{"compound": "tetragonal Fe2CoNi", "space_group": "P4/mmm", "method": "WC", "net magnetization [Bohr magnetons per atom]": 1.94}
{"compound": "trigonal CSi5", "space_group": "P3m1", "method": "DFT (PBEsol)", "ρ [g/cm3]": 2.548, "mean distance to the closest neighbouring atom [Å]": 2.124, "a [Å]": 3.568, "c [Å]": 9.010, "⟨dNN⟩ (C site, 4-fold coordination) [Å]": 2.075}